DFT results

Calculations on PdNiCu3 in C2/c with DFT (PBEsol) yield a lowest q = 0 optical phonon frequency ν_opt (minus sign if imaginary) of 74.41 cm-1.
Calculations on Cs3SbO4 in Imm2 with HSE06 hybrid DFT yield a cell volume per atom of 27.2 Å^3/atom.
With PET-MAD-S 1.6 (machine-learned potential), we obtain for Ag3GeS4 in Pmn21 a cell volume per atom of 22.4 Å^3/atom.
Calculations on Mg2CoZn3 in R-3m (sheared by +3.6% between the [11-20] and [1-100] axes) with r2SCAN+rVV10 yield a D(E) averaged from about 0.2 eV below to about 0.2 eV above EF of 0.478 states/eV per atom, a strain energy per atom of 3.575 meV per atom and a shear stress τ of 2.122 GPa.
With DFT-LDA, we obtain for Br3F in Cmc21 (at a pressure of 4 GPa) a calculated minimum direct band gap of 1.515 eV.
Calculations on SrZnO2 in R-3m with HSE06 hybrid DFT yield an a-axis length of 3.827 Å, a lattice constant c of 18.01 Å, a crystallographic density Dx of 4.033 g/cm³, an average nearest-neighbor distance of 1.950 Å, a smallest first-neighbour distance of oxygen of 1.753 Å and a longest O bond length in the first coordination shell of 1.753 Å.
Calculations on Cu2In3Sn2 in C2/m with optB88-vdW (remark: doubtful: it includes the strain energy of another functional's geometry) yield a formation enthalpy of 0.13 eV/atom.
With r2SCAN meta-GGA, we obtain for L21 NbCo2Al (at a pressure of 8 GPa) a cell volume per atom of 12.6 Å^3/atom.
Calculations on Au2ZnGa3 in P42/mcm with DFT (PBEsol) yield a formation enthalpy of -0.21 eV/atom.
Calculations on Sr2IrPtO6 in P-3m1 with r2SCAN meta-GGA yield a D(E) averaged from about 0.2 eV below to about 0.2 eV above EF of 0.763 states/eV per atom.
With r2SCAN+rVV10, we obtain for Mg4Sc5Ni in P4/mmm (+1% [001] uniaxial strain) a D(E) averaged from about 0.2 eV below to about 0.2 eV above EF of 0.838 states/eV per atom, a strain energy per atom of 0.260 meV per atom and a uniaxial stress (+ tensile, − compressive) of 0.400 GPa.
Calculations on Rb2LaReN4 in I-4 (at a pressure of 0.5 GPa) with HSE12s yield a calculated minimum direct band gap of 2.935 eV.
Calculations on Ru5Mn3 in I4/mmm with DFT (PBEsol) (remark: not the ground state) yield a magnetization M of 0.35 μ_B/atom.
Calculations on tetragonal perovskite PbTiO3 (sheared by +2.25% between the [110] and [001] axes) with r2SCAN meta-GGA yield a harmonic mean of the directional hole effective masses of 0.542 m_0, a strain energy per atom of 1.084 meV per atom and a shear stress τ of 1.169 GPa.
With mBEEF, we obtain for rock-salt CdS in Fm-3m an energy relative to the P3m1 phase of 175.9 meV per atom.
Calculations on Sn5Se3Te2 in R-3m with MACE-MPA-0 (machine-learned potential) yield a formation enthalpy of -0.38 eV/atom.